In3GaAlSb5 (space group R3m), +3% shear strain between [0001] and [1-100]
functional: PBEsol
remark: without LO-TO splitting
top zone-centre optical mode: 308 1/cm

GaAl3N4 (space group Amm2, orthorhombic)
functional: r²SCAN
remark: without LO-TO splitting
top zone-centre optical mode: 741 1/cm

orthorhombic LaScO3 (space group Pnma)
functional: PBEsol
remark: without LO-TO splitting
top zone-centre optical mode: 660 1/cm

HfTi2SiC4 (space group P3m1, trigonal), biaxial ε∥ = -0.8%, (0001) plane
functional: PBEsol
remark: without LO-TO splitting
top zone-centre optical mode: 810 1/cm